{"compound": "copper telluride (Cu3Te2)", "space_group": "R32", "method": "revTPSS", "cell volume per atom [A^3/atom]": 19}
{"compound": "K1 La1 Rb1 S4 Y1", "space_group": "P2/m", "method": "HSE06", "polycrystalline transverse sound velocity [km/s]": 2.694, "Debye temperature from elastic wave velocities [K]": 291.6}
{"compound": "LiCdPTe4", "space_group": "I-4", "system": "-2.4% uniaxial strain along [110]", "method": "r2SCAN", "computed lowest direct bandgap [eV]": 1.294}
{"compound": "Mo1 Nb1 S2 Se2", "space_group": "Amm2", "method": "HSE06+D3(BJ)", "computed bandgap [eV]": 0.0}
{"compound": "zirconium titanium vanadium oxide (Zr2Ti3VO2)", "space_group": "Imm2", "system": "-3.6% uniaxial strain along [010]", "method": "HSE06", "computed bandgap [eV]": 0.0}
{"compound": "Al2 Ir2 Nb3 Ni1 Zn1", "space_group": "Amm2", "method": "MACE-MPA-0 (machine-learned potential)", "remark": "without LO-TO splitting", "top zone-centre optical mode [cm-1]": 283}
{"compound": "hcp Mn", "space_group": "P63/mmc", "method": "r2SCAN", "remark": "without LO-TO splitting", "top zone-centre optical mode [cm-1]": 128}
{"compound": "Ge2 Mo3 Si1 Ti3", "space_group": "P-62m", "method": "PET-MAD-S 1.6 (machine-learned potential)", "remark": "without LO-TO splitting", "top zone-centre optical mode [cm-1]": 433}
{"compound": "1T-HfSe2", "method": "optB86b-vdW", "cell volume per atom [A^3/atom]": 25}
{"compound": "Al3 As1 In1 N3", "space_group": "Pm", "system": "at 16 GPa", "method": "AM05", "DOS within ~0.2 eV of EF [states/eV per atom]": 0.059}
{"compound": "niobium osmium antimonide (NbOsSb)", "space_group": "F-43m", "method": "PBEsol", "Poisson's ratio (Voigt–Reuss–Hill average)": 0.332, "isotropic aggregate VP [km/s]": 5.133, "polycrystalline transverse sound velocity [km/s]": 2.576, "Debye temperature from elastic wave velocities [K]": 319.3}
{"compound": "titanium ruthenium carbide (Ti2Ru2C3)", "space_group": "C2/m", "method": "r2SCAN", "cell volume per atom [A^3/atom]": 11}